DFT results

Calculations on an unsupported 6-cation-layer (100) slab cleaved from ferroelectric o-Hf0.5Zr0.5O2 (Pca21) (c-axis polar, Hf and Zr planes alternating, (1×2) cell, no adsorbates, 1 Mg substituted for Hf and 1 O vacancy in each 51 Å² cell, dopants in the first cation layer at the face of lower vacuum level before doping) with r2SCAN+rVV10 (remark: not checked against measurements) yield a mean effective coordination number (ECoN) of Mg of 3.8, a mean distance from Mg to its bonded neighbours of 1.934 Å, an average Bader charge on the magnesium atoms of 1.66 e, a minimum distance r_min from Mg to the O vacancy site of 2.88 Å and an avg. bond-vector change (far from dopants) of 0.01 Å.